DFT results

Compound; Space group; experiment; Method; Result
MoO(PO4); P4/n, No. 85; -; Boltzmann equation in r2SCAN+U+rVV10; "share of the lattice thermal conductivity that is tunnelling between modes at 300 K by the Boltzmann equation in r2SCAN+U 2.00 %; mean width of the phonons, as a share of their frequency, at 300 K by the Boltzmann equation in r2SCAN+U 1.00 %"
BaSe3; P-421m; density 5.52 g/cm³ (BaS3 type, X-ray powder diffraction); r2SCAN; "density 5.36 g/cm³; energy above competing phases -20 meV/atom; cohesive energy 3.65 eV/atom"
Ag5Au3; Cmmm; -; r2SCAN; formation energy -0.07 eV per atom
Er2V2O7; Fd-3m; -; r2SCAN; "shear modulus 101 GPa; Young's modulus 262 GPa"
CuMg30AlO32; P4/mmm, No. 123; -; Boltzmann equation in r2SCAN; "ratio of the best direction's lattice thermal conductivity to the worst's at 300 K by the Boltzmann equation in r2SCAN 1.02; lattice thermal conductivity in its worst direction at 300 K by the Boltzmann equation in r2SCAN 20.10 W/(m K); mean width of the phonons, as a share of their frequency, at 300 K by the Boltzmann equation in r2SCAN 0.93 %; mean lattice thermal conductivity in r2SCAN at 300 K 20.31 W/(m K)"
BaPt2Al; Pmmn, No. 59; -; r2SCAN; "root-mean-square Fermi velocity 6.95 10⁵ m/s; plasma frequency along a 5.08 eV; plasma frequency along b 5.31 eV; plasma frequency along c 1.61 eV"
LaSeF(10-10); P63/mmc, No. 194; -; r2SCAN; surface energy 0.61 J/m²
La4MnOS6; P63mc, No. 186; -; r2SCAN; magnetic moment 0.00 μB per atom
Sb2TeSe2; C2/m; -; Boltzmann equation in r2SCAN+rVV10; "share of the lattice thermal conductivity that is tunnelling between modes at 300 K by the Boltzmann equation in r2SCAN 15.61 %; ratio of the best direction's lattice thermal conductivity to the worst's at 300 K by the Boltzmann equation in r2SCAN 3.02; mean width of the phonons, as a share of their frequency, at 300 K by the Boltzmann equation in r2SCAN 4.74 %; mean lattice thermal conductivity at 300 K by the Boltzmann equation in r2SCAN 0.95 W/(m K)"
AgCuAl2S4; I-42m; -; r2SCAN+rVV10; lattice thermal conductivity in its best direction at 300 K by the Boltzmann equation in r2SCAN 4.20 W/(m K)
Mn2FeAl3; C2/m, No. 12; -; r2SCAN; formation energy -0.29 eV per atom
pyrite-type MgTe2; -; -; a calculation of effective masses (r2SCAN on HSE06's structure, without spin-orbit coupling); "density-of-states mass of the electrons 0.57 mₑ; density-of-states mass of the holes 3.14 mₑ; mean hole mass 0.58 mₑ; electrons' least distance to the next band, among the states near their edge 0.82 eV; electron mass in the lightest direction 0.64 mₑ; electron mass in the heaviest direction 0.64 mₑ"